When a V_As+2F defect near the interface of Al2O3 on In0.5Ga0.5As(001) with an As-terminated surface (depth 1.1 Å in the In0.5Ga0.5As, upper As-terminated (001) face against Al2O3, interface 1) is calculated with r²SCAN (remark: one site in one model; not checked against measurements), the passivation reaction energy (negative if exothermic) exchanging atoms with F2 molecules (Fermi level at mid-gap of In0.5Ga0.5As) is -9.72 eV and the passivation reaction energy (negative if exothermic) from 2 HF, releasing H2 (Fermi level at mid-gap of In0.5Ga0.5As) is -4.09 eV.

We ran HSE on V_O + F near the interface of amorphous Al2O3 on beta-Ga2O3(-201) (6.0 Å into β-Ga2O3 from interface 1) (remark: one site in one model; not checked against measurements) and found that its passivation reaction energy (negative if exothermic) exchanging atoms with F2 molecules (Fermi level at mid-gap of β-Ga2O3) is -4.00 eV and its passivation reaction energy (negative if exothermic) from HF, releasing 1/2 H2 (Fermi level at mid-gap of β-Ga2O3) is -1.10 eV.

When a Si dangling bond (backed by three O) with added F near the interface of SiO2 on Si(001) under 1.5% biaxial tension (3.6 Å into the a-SiO2 from interface 2) is calculated with HISS (remark: one site in one model; the site was built around H, so may be tight; a lower structure may be missing; not checked against measurements), the passivation reaction energy (negative if exothermic) exchanging atoms with F2 molecules (Fermi level at mid-gap of Si) is -6.44 eV and the passivation reaction energy (negative if exothermic) from HF, releasing 1/2 H2 (Fermi level at mid-gap of Si) is -3.40 eV.

We ran r²SCAN on a Ga dangling bond (backed by two As and one O) with added F near the interface of Al2O3 on Ga-terminated GaAs(001) (depth 0.7 Å in GaAs from interface 1, upper cation-terminated GaAs(001)/Al2O3 interface) (remark: one site in one model; the site was built around H, so may be tight; a lower structure may be missing; the passivant also bonds to other atoms; not checked against measurements) and found that its passivation reaction energy (negative if exothermic) exchanging atoms with F2 molecules (Fermi level at mid-gap of GaAs) is -4.76 eV and its passivation reaction energy (negative if exothermic) from HF, releasing 1/2 H2 (Fermi level at mid-gap of GaAs) is -1.94 eV.